DFT results

Within PET-OMat-S (machine-learned potential), RhNi₃ in Pm3̄m, cubic (remark: without LO-TO splitting) is found to have a top zone-centre optical mode of 254 cm^-1.
Pt₅Cu in C2/m, monoclinic was studied in WC (remark: doubtful: it includes the strain energy of another functional's geometry), where its enthalpy of formation equals -0.05 eV/atom.
Within r2SCAN+SOC, the (100) BaAgSn surface in P4/nmm, tetragonal (9.7 Å thick layer) is found to have a surface energy of 0.60 J/m2.
The (110) surface of Pb3Sn2SeTe4 in I4/mmm (9.5 Å film) was studied in r2SCAN+rVV10, where its ionization energy equals 4.34 eV.
K3RbGe2I8 in Amm2 was studied in HSE06, where its density equals 3.644 g/cm3, its average distance from each atom to its closest neighbor equals 3.125 Å, its a equals 8.287 Å, its unit-cell parameter b equals 8.285 Å, its unit-cell parameter c equals 18.10 Å and its average bond length from Rb to its 9 closest atoms equals 3.979 Å.
Within WC, the (110) Zn₂OS surface in I4̄2d, tetragonal (3.5 Å thick layer) (remark: doubtful: it includes the strain energy of another functional's geometry) is found to have a surface energy of 0.61 J/m2.
A neutral Sc monovacancy (VSc) in ScPdAg in Cmcm, orthorhombic (36-atom simulation cell) was studied in MS-B86bl, where its DOS near EF (about ±0.4 eV) equals 0.456 states/eV per atom.
K₂AsOF₅ in I4mm, tetragonal was studied in HSE06, where its V/N equals 16.1 Å³/atom.